Calculated properties

| crystal | system | functional | remark | result |
|---|---|---|---|---|
| dissociation of adsorbed CH3CH2OH into adsorbed CH2CH2OH and H on Ir(111) | - | harmonic transition-state theory on rev-vdW-DF2 | this method missed its lab check on barriers | log10 of the forward rate constant in s⁻¹ at 200 °C 6.4; log10 of the forward rate constant in s⁻¹ at 300 °C 7.3; log10 of the forward rate constant in s⁻¹ at 400 °C 8.0; log10(k_rev/s⁻¹) at 300 °C, per site at unit coverages 5.7; base-10 logarithm of the reactive sticking coefficient at 300 °C -2.8 |
| O–O bond cleavage (O2* → 2 O*) on Rh(111) at a Cp precoverage of 1.3 per nm² | 1.57 nm² surface supercell | harmonic transition-state theory on r2SCAN+rVV10//rev-vdW-DF2 | the same calculation in rev-vdW-DF2 missed its lab check on clean surfaces' barriers; the slab's lower magnetic state isn't used | log10 of the forward rate constant in s⁻¹ at 200 °C 11.8; log10 of the forward rate constant in s⁻¹ at 300 °C 12.0; log10 of the forward rate constant in s⁻¹ at 400 °C 12.1; log10(k_rev/s⁻¹) at 300 °C, per site at unit coverages -11.9 |
| reaction CuI* + H* → Cu* + HI* on Al-terminated θ-CuAl2(001) | - | harmonic transition-state theory on optB88-vdW//rev-vdW-DF2 | the same calculation in rev-vdW-DF2 missed its lab check on barriers; a lower path, on which other bonds change too, may exist; only an estimate, as no saddle converged | log₁₀(k1/s⁻¹), forward step, per site with θ = 1 for each adsorbed reactant, T = 200 °C -6.8; log₁₀(k1/s⁻¹), forward step, per site with θ = 1 for each adsorbed reactant, T = 300 °C -3.3; log₁₀(k1/s⁻¹), forward step, per site with θ = 1 for each adsorbed reactant, T = 400 °C -0.9 |
| cyclo[CH2CH2CHCHCH]* → CpH* + H* on Si-terminated NiSi2(111) | - | harmonic transition-state theory on r2SCAN+rVV10//rev-vdW-DF2 | the same calculation in rev-vdW-DF2 missed its lab check on barriers; the barrier may be too low, as DFT didn't follow the whole path | log10 of the forward rate constant in s⁻¹ at 200 °C 3.9; log10 of the forward rate constant in s⁻¹ at 300 °C 5.7; log10 of the forward rate constant in s⁻¹ at 400 °C 7.0; log10(k_rev/s⁻¹) at 300 °C, per site at unit coverages 5.3 |
| reaction Mo(PhMe)* → Mo(cyclo[C(CH2)CHCHCHCHCH])* + H* on Mo(110) | - | harmonic transition-state theory on rev-vdW-DF2 | this method missed its lab check on barriers | log10 of the forward rate constant in s⁻¹ at 200 °C 9.3; log10 of the forward rate constant in s⁻¹ at 300 °C 9.9; log10 of the forward rate constant in s⁻¹ at 400 °C 10.4; log10(k_rev/s⁻¹) at 300 °C, per site at unit coverages 2.9 |
| the reaction CoCp(CO)2* → CoCp(CO)* + CO* on Co(0001) | - | harmonic transition-state theory on r2SCAN+rVV10//rev-vdW-DF2 | the same calculation in rev-vdW-DF2 missed its lab check on barriers; its magnetic state may differ from rev-vdW-DF2's | log10 of the forward rate constant in s⁻¹ at 200 °C 10.9; log10 of the forward rate constant in s⁻¹ at 300 °C 11.2; log10 of the forward rate constant in s⁻¹ at 400 °C 11.5; log10(k_rev/s⁻¹) at 300 °C, per site at unit coverages 8.6; base-10 logarithm of the reactive sticking coefficient at 300 °C 0.0 |
| the reaction Ru(cod)* → Ru(cyclo[CCH2CH2CHCHCH2CH2CH])* + H* on Ru(0001) | cod: 1,5-cyclooctadiene | harmonic transition-state theory on RPBE//rev-vdW-DF2 | - | log10 of the forward rate constant in s⁻¹ at 200 °C 10.3; log10 of the forward rate constant in s⁻¹ at 300 °C 10.7; log10 of the forward rate constant in s⁻¹ at 400 °C 11.0; log10(k_rev/s⁻¹) at 300 °C, per site at unit coverages 9.3 |
| reaction O2* → 2 O* on Ru/Si-terminated CsCl-type RuSi(110) precovered with 13.4 O per nm² | 0.97 nm² surface supercell | harmonic transition-state theory on rev-vdW-DF2 | this method missed its lab check on clean surfaces' barriers; the surface itself rearranges; the layer rearranges into a higher form than its reference, and a lower one may exist; an adsorbed state may be short-lived; it may split as it lands; the layer has a lower arrangement that the search missed; may include a further rebuilding of the surface; the path may rise further; only an estimate, as no saddle converged | log10 of the forward rate constant in s⁻¹ at 200 °C 11.3; log10 of the forward rate constant in s⁻¹ at 300 °C 11.6; log10 of the forward rate constant in s⁻¹ at 400 °C 11.8 |
| the reaction MoO(OH)Br2* + H* → MoOBr2* + H2O* on Si-terminated tetragonal MoSi2(112) | - | harmonic transition-state theory on RPBE//rev-vdW-DF2 | the surface itself rearranges; only an estimate, as no saddle converged; further bonds break past the saddle | log₁₀(k1/s⁻¹), forward step, per site with θ = 1 for each adsorbed reactant, T = 200 °C 4.1; log₁₀(k1/s⁻¹), forward step, per site with θ = 1 for each adsorbed reactant, T = 300 °C 5.8; log₁₀(k1/s⁻¹), forward step, per site with θ = 1 for each adsorbed reactant, T = 400 °C 7.0; log10(k_rev/s⁻¹) at 300 °C, per site at unit coverages 9.8 |
| elementary step SiHI3* + * → SiI3* + H* on TaSi2(10-12) with Si termination | - | harmonic transition-state theory on RPBE//rev-vdW-DF2 | the reactant is unbound in this method, so this means little | log10 of the forward rate constant in s⁻¹ at 200 °C 9.4; log10 of the forward rate constant in s⁻¹ at 300 °C 10.0; log10 of the forward rate constant in s⁻¹ at 400 °C 10.4 |
| dissociation of adsorbed OCHC(O)O into adsorbed OC(O)CO and H on Cu(111) | - | harmonic transition-state theory on optB88-vdW//rev-vdW-DF2 | the same calculation in rev-vdW-DF2 missed its lab check on barriers | log10 of the forward rate constant in s⁻¹ at 200 °C 1.3; log10 of the forward rate constant in s⁻¹ at 300 °C 3.3; log10 of the forward rate constant in s⁻¹ at 400 °C 4.8; log10(k_rev/s⁻¹) at 300 °C, per site at unit coverages 8.8 |
| the reaction AlH2(Cp)* → AlH2* + (Cp)* on Al/Sc-terminated Al3Sc(111) | - | harmonic transition-state theory on optB88-vdW//rev-vdW-DF2 | the same calculation in rev-vdW-DF2 missed its lab check on barriers | log10 of the forward rate constant in s⁻¹ at 200 °C 11.3; log10 of the forward rate constant in s⁻¹ at 300 °C 11.6; log10 of the forward rate constant in s⁻¹ at 400 °C 11.8; log10(k_rev/s⁻¹) at 300 °C, per site at unit coverages 3.6; base-10 logarithm of the reactive sticking coefficient at 300 °C 0.0 |
| NH2NH* dissociation into NH2* and NH* on the Hf/N-terminated HfN(100) surface | - | harmonic transition-state theory on optB88-vdW//rev-vdW-DF2 | the same calculation in rev-vdW-DF2 missed its lab check on barriers; the program warned about an electronic state | log10 of the forward rate constant in s⁻¹ at 200 °C 7.9; log10 of the forward rate constant in s⁻¹ at 300 °C 8.9; log10 of the forward rate constant in s⁻¹ at 400 °C 9.6; log10(k_rev/s⁻¹) at 300 °C, per site at unit coverages -5.5 |
| reaction between surface-bound AlI and H that leaves Al and HI adsorbed on an Al3Ta(110) surface terminated by aluminum | - | harmonic transition-state theory on r2SCAN+rVV10//rev-vdW-DF2 | the same calculation in rev-vdW-DF2 missed its lab check on barriers; the surface itself rearranges; probably too high; only an estimate, as no saddle converged | log₁₀(k1/s⁻¹), forward step, per site with θ = 1 for each adsorbed reactant, T = 200 °C 2.2; log₁₀(k1/s⁻¹), forward step, per site with θ = 1 for each adsorbed reactant, T = 300 °C 4.4; log₁₀(k1/s⁻¹), forward step, per site with θ = 1 for each adsorbed reactant, T = 400 °C 6.0 |
| formation of Al(CH3CH(CH2)CH3)* and Me-amd* from the adsorbed Al(CH3CH(CH2)CH3)(Me-amd) complex on aluminum/nickel-terminated NiAl(110) | Me-amd: N,N'-dimethylacetamidinate | harmonic transition-state theory on optB88-vdW//rev-vdW-DF2 | the same calculation in rev-vdW-DF2 missed its lab check on barriers; the saddle has no imaginary mode on a rigid slab | log10 of the forward rate constant in s⁻¹ at 200 °C 4.3; log10 of the forward rate constant in s⁻¹ at 300 °C 5.6; log10 of the forward rate constant in s⁻¹ at 400 °C 6.5; log10(k_rev/s⁻¹) at 300 °C, per site at unit coverages 10.1 |
| cleavage of CH2C* into CH2* and a carbon adatom on the Si/Ti-terminated (131) facet of C54-phase TiSi2 (axis convention a < b < c) | - | harmonic transition-state theory on rev-vdW-DF2 | this method missed its lab check on barriers | log10 of the forward rate constant in s⁻¹ at 200 °C -3.8; log10 of the forward rate constant in s⁻¹ at 300 °C -0.8; log10 of the forward rate constant in s⁻¹ at 400 °C 1.3 |
| Ti(NH2)F* dissociation into TiF* and NH2* on the N/Ti-terminated TiN(100) surface | - | harmonic transition-state theory on r2SCAN+rVV10//rev-vdW-DF2 | the same calculation in rev-vdW-DF2 missed its lab check on barriers; the saddle is mainly another motion than the bond's breaking | log10 of the forward rate constant in s⁻¹ at 200 °C -7.9; log10 of the forward rate constant in s⁻¹ at 300 °C -4.1; log10 of the forward rate constant in s⁻¹ at 400 °C -1.4; log10(k_rev/s⁻¹) at 300 °C, per site at unit coverages 12.7 |
| elementary step CH3N* + * → CH2N* + H* on Mo3Si(110) with Si termination | - | harmonic transition-state theory on r2SCAN+rVV10//rev-vdW-DF2 | the same calculation in rev-vdW-DF2 missed its lab check on barriers | log10 of the forward rate constant in s⁻¹ at 200 °C 4.4; log10 of the forward rate constant in s⁻¹ at 300 °C 5.8; log10 of the forward rate constant in s⁻¹ at 400 °C 6.8; log10(k_rev/s⁻¹) at 300 °C, per site at unit coverages 10.0 |
| the reaction Ta(NH2)Cl2* + H* → Ta(NH2)Cl* + HCl* on N-terminated ε-TaN(10-11) | - | harmonic transition-state theory on RPBE//rev-vdW-DF2 | a much lower path may exist; the saddle is mainly another motion than the bond's breaking; a reactant or product has no intact minimum | log₁₀(k1/s⁻¹), forward step, per site with θ = 1 for each adsorbed reactant, T = 200 °C -16.4; log₁₀(k1/s⁻¹), forward step, per site with θ = 1 for each adsorbed reactant, T = 300 °C -11.0; log₁₀(k1/s⁻¹), forward step, per site with θ = 1 for each adsorbed reactant, T = 400 °C -7.2 |
| reaction NiCp2* → Ni(cyclo[CCHCHCHCH])(Cp)* + H* on Ni/Si-terminated NiSi(111) precovered with 1.9 (Cp) per nm² | 1.54 nm² surface supercell | harmonic transition-state theory on r2SCAN+rVV10//rev-vdW-DF2 | the same calculation in rev-vdW-DF2 missed its lab check on clean surfaces' barriers; may be too fast, as any rise to the separated fragments isn't counted | log10 of the forward rate constant in s⁻¹ at 200 °C 6.3; log10 of the forward rate constant in s⁻¹ at 300 °C 7.7; log10 of the forward rate constant in s⁻¹ at 400 °C 8.6 |
| fragmentation of adsorbed SiH3SiHSiH3 into SiH3SiH and SiH3 adspecies on Si-terminated NbSi2(10-12) | - | harmonic transition-state theory on optB88-vdW//rev-vdW-DF2 | the same calculation in rev-vdW-DF2 missed its lab check on barriers | log10 of the forward rate constant in s⁻¹ at 200 °C 10.9; log10 of the forward rate constant in s⁻¹ at 300 °C 11.3; log10 of the forward rate constant in s⁻¹ at 400 °C 11.5; log10(k_rev/s⁻¹) at 300 °C, per site at unit coverages 7.6 |
| the reaction PF* → F* + P* on Si-terminated IrSi(011) (axes b < a < c) | - | harmonic transition-state theory on optB88-vdW//rev-vdW-DF2 | the same calculation in rev-vdW-DF2 missed its lab check on barriers | log10 of the forward rate constant in s⁻¹ at 200 °C 11.2; log10 of the forward rate constant in s⁻¹ at 300 °C 11.4; log10 of the forward rate constant in s⁻¹ at 400 °C 11.6; log10(k_rev/s⁻¹) at 300 °C, per site at unit coverages 4.5 |
| the reaction CH3CO* → CH3C* + O* on W(110) | - | harmonic transition-state theory on rev-vdW-DF2 | this method missed its lab check on barriers | log10 of the forward rate constant in s⁻¹ at 200 °C 11.8; log10 of the forward rate constant in s⁻¹ at 300 °C 12.1; log10 of the forward rate constant in s⁻¹ at 400 °C 12.3; log10(k_rev/s⁻¹) at 300 °C, per site at unit coverages -4.7 |
| reaction SiHI* → SiH* + I* on Si-terminated ZrSi2(021) (axes c < a < b) | - | harmonic transition-state theory on r2SCAN+rVV10//rev-vdW-DF2 | the same calculation in rev-vdW-DF2 missed its lab check on barriers | log10 of the forward rate constant in s⁻¹ at 200 °C 10.3; log10 of the forward rate constant in s⁻¹ at 300 °C 10.6; log10 of the forward rate constant in s⁻¹ at 400 °C 10.9; log10(k_rev/s⁻¹) at 300 °C, per site at unit coverages 1.4 |